Calculated properties

| Compound | Space group | Functional | Transverse speed of sound in a polycrystal [km/s] | Elastic Debye temperature [K] |
|---|---|---|---|---|
| MgSiAsP | No. 24 | PET-OMat-S (machine-learned potential) | 3.260 | 383.2 |